DFT results

formula  system  theory  remark  result
the reaction MoOI2* → MoI2* + O* on Si-terminated hexagonal MoSi2(10-11)  -  rev-vdW-DF2  -  Mo-O bond length in the transition state (breaking bond) 2.21 Å; ν_imag of the transition state (magnitude, slab frozen) 62 cm-1; Q_ads^TS (Bader, net) -1.41 e; ZPVE correction to the forward barrier height -0.02 eV
Ru impurity at the bcc Mo Σ9 (114)[1-10] symmetric tilt GB  substituting for Mo, 4.75 solute atoms per nm²  PBEsol + Landauer transport  the same calculation in r2SCAN missed its lab check on pure metals' clean boundaries; may not be converged  ΔγGB (specific resistance change from the clean GB) -0.024 fΩ m²; area-specific resistance 0.816 fΩ m²; ⟨R⟩, average electron reflection probability 50.8 %; conductance per area from the Landauer formula 0.6231 ×10¹⁵ S/m²
gas-phase reaction SiHMe(OEt)2 + H2O → SiMe(OH)(OEt)2 + H2  -  ωB97M(2)//PBE0-D3(BJ)  not checked against measurements; the barrier from the reactants' complex may be much higher  single-step enthalpy of the transition state relative to separated reactants at 298 K 134.6 kJ/mol
Si(110) surface with all other surface sites capped by H  reaction SiCl4(g) → SiCl3* + Cl* (dissociative adsorption) at two top atoms that surface each other across a trough (bare Si and bare Si), 1.25 nm² cell  HSE06-D3(BJ)//r2SCAN+rVV10  r2SCAN+rVV10 missed its lab check on barriers  activation barrier from the adsorbed state 0.59 eV; ETS relative to separated reactants 0.11 eV; ΔE‡_rev 2.60 eV; overall barrier height, largest energy difference between any state and a later, higher one 0.59 eV
4H-carborundum  vacancy-carbon pair (Vac_Si–C_Si), 4H polytype, charge -3, spin 1/2, on the hexagonal site of Si and the quasi-cubic site of Si, about Cs symmetry, nucleus: Si with 4 C at 1.87 to 1.89 Å, 4.64 Å from the atom with the most spin, mean of 2 alike  DD-PBE0 on HSE06 geometries  -  net unpaired spin inside the atomic Voronoi polyhedron 0.007 electrons
indium zinc oxide (amorphous, 2 In per 1 Zn)  O atom (bonded to 2 In and 1 Zn; to 3 In and 1 Zn without the defect; 3.06 Å from the defect) at interstitial H (charge -1; as a hydroxyl; nearest metals Zn at 2.5 Å, Zn at 2.6 Å, In at 2.6 Å, In at 2.6 Å and In at 2.8 Å)  LAK on r2SCAN geometries  such values missed their lab check; a learned potential made the glass; it may ionize in a larger cell; metals trap two of the electrons, and in HSE06 such forms are almost never as stable as charge +1; includes a lasting rearrangement of the glass  ¹⁷O quadrupolar coupling constant C_Q 2.40 MHz
bare TiN(100)  reaction RuO4 → RuO3* + O* at a full inhibitor layer of trimethoxy(phenyl)silane (bound by SiPh(OMe)3 → SiC8H11O2* + CH3O*; 1.1 per nm²), less one molecule per cell,, 1.78 nm² cell, gas at 10 Pa  transition-state theory on rev-vdW-DF2//r2SCAN+rVV10  not checked against measurements; an unconfirmed saddle; other bonds change too; with estimated vibrations  log10(net TOF / s⁻¹) at 150 °C, without competing reactions 4.3; log10(net TOF / s⁻¹) at 250 °C, without competing reactions 4.3; log10(net TOF / s⁻¹) at 350 °C, without competing reactions 4.2
charge-compensated Gd/Si co-doped polar orthorhombic Hf0.5Zr0.5O2 (Pca2_1) with Gd on 6.25% and Si on 3.12% of cation sites and vacancies on 1.56% of O sites  stress-free, one quasi-random Zr15Hf14Gd2SiO63 cell, uniform polarization reversal through the tetragonal structure  LDA  the same calculation in r2SCAN+rVV10 missed its lab check; real films switch at far lower fields  theoretical intrinsic coercivity from the steepest slope of the polarization-reversal path, forward 10.9 MV/cm; intrinsic coercive field from the maximum slope of the switching path, backward 6.8 MV/cm